Simulation summary

P6/mmm LaCu2(10-10) on Pbam PbZrO3(100) by r2SCAN+rVV10 -> shortest distance across 2.33 Å, interface dipole 0.29 eV
TiSi/AlGaAs2(110) contact by r2SCAN -> interface energy 1.15 J/m²
TiSb/6H-SiC(0001) contact by r2SCAN -> interface energy 1.44 J/m²
bilayer with PtSeS on top of WS2 by r2SCAN+rVV10 with HSE06 band edges -> electron barrier from the lower sheet into the upper -0.771 eV
interface between a-La2Si2O7 and 4H-SiC by r2SCAN (remark: a learned potential made the glass) -> insulator density 4.480 g/cm³, insulator's optical permittivity 3.163
TiNiGa on GaAs(110) by r2SCAN with HSE06 band edges (remark: this method failed its lab check) -> electron barrier 0.48 eV, hole barrier 0.74 eV
crystalline Ti3WC4/a-HfO2, with 4.5 interfacial O atoms per nm² by r2SCAN (remark: a learned potential made the glass) -> work function of the parted electrode 5.087 eV
Cmcm ZrTe5(010) on R3m InSe(0001) by r2SCAN+rVV10 -> shortest distance across 3.78 Å, interface dipole -0.12 eV